Crystal & Case & Functional & Remark & Result \\
\hline
freestanding Hf$_{0.5}$Zr$_{0.5}$O$_{2}$ membrane with (100) faces and 6 cation layers, derived from the centrosymmetric Pbcn polymorph & indexed on a 4.9 × 5.7 × 5.2 Å cell, Hf and Zr in alternate planes, in-plane lattice relaxed, with areas as cut, bare & r²SCAN+rVV10 & not checked against measurements & cation layer 1 effective coordination number (layers numbered from the surface, mean of top and bottom) 4.6; cation layer 2 effective coordination number (layers numbered from the surface, mean of top and bottom) 5.9; cation layer 3 effective coordination number (layers numbered from the surface, mean of top and bottom) 5.9 \\
freestanding ZrO$_{2}$ membrane with (001) faces and 4 cation layers, derived from the monoclinic P21/c polymorph & bare & r²SCAN+rVV10 & not checked against measurements & cation layer 1 effective coordination number (layers numbered from the surface, mean of top and bottom) 4.8; cation layer 2 effective coordination number (layers numbered from the surface, mean of top and bottom) 6.0 \\